| Compound | Space group | lab value | Functional | Calculated energy gap [eV] |
|---|---|---|---|---|
| AgCu23Ta8Se32 (silver copper tantalum selenide) | P-42m, No. 111 | - | r2SCANh | 2.40 |
| sodium hexachloromolybdate(III) (Na3MoCl6) | P-31c, No. 163 | - | r2SCAN+U+rVV10 | 3.89 |
| BiMg2O2(AsO4) | Cmcm | - | HSE06 | 4.86 |
| La3SbO7 | Cmcm, No. 63 | - | r2SCANh | 4.58 |
| Sr2Al2O5 | Ima2 | - | HSE06 | 4.57 |
| 4H-silicon carbide | - | band gap 3.26 eV (4H, indirect) | evGW0 | 3.54 |
| Y12Re5C15 (yttrium rhenium carbide) | P-62m, No. 189 | - | r2SCAN | 0.00 |
| K2GeSe3 | P-1, No. 2 | - | HSE06 | 2.70 |